## Ni₃Pb₂S₂ (nickel lead sulfide) (#166)
AM05 results
ΔH_f: -0.28 eV atom⁻¹

## BaSrHf₂O₆ (barium strontium hafnium oxide) (#225)
DFT (PBE) results
ΔH_f: -3.35 eV atom⁻¹

## CoNiCu (C2)
DFT (PBE) results
remark: doubtful: it includes the strain energy of another functional's geometry
ΔH_f: 0.11 eV atom⁻¹

## CaTiMoO₆ (calcium titanium molybdenum oxide) (#149)
r2SCAN meta-GGA results
ΔH_f: -2.89 eV atom⁻¹

## YSc₂Al₂N₅ (yttrium scandium aluminum nitride) (#8)
r2SCAN meta-GGA results
remark: doubtful: it includes the strain energy of another functional's geometry
ΔH_f: -1.70 eV atom⁻¹

## nickel monosilicide (#225)
r2SCAN meta-GGA results
ΔH_f: 0.12 eV atom⁻¹
experiment: NiSi (Pnma): formation enthalpy = -20.6 kcal/mol (298 K)

## InGa₅AsSb₅ (#25)
PET-OMat-S (machine-learned potential) results
ΔH_f: -0.15 eV atom⁻¹

## AuNi3 (Pm-3m)
WC results
ΔH_f: 0.10 eV atom⁻¹

## BaLaAu₁₀ intermetallic (#47)
DFT (PBE) results
ΔH_f: -0.31 eV atom⁻¹

## chromium diphosphide (#191)
DFT (PBEsol) results
remark: not the ground state
ΔH_f: 0.41 eV atom⁻¹

## ScBiO3 (R32)
MACE-MPA-0 (machine-learned potential) results
ΔH_f: -2.45 eV atom⁻¹

## Sr2GaSbO6 (I4/m)
MACE-MPA-0 (machine-learned potential) results
ΔH_f: -2.38 eV atom⁻¹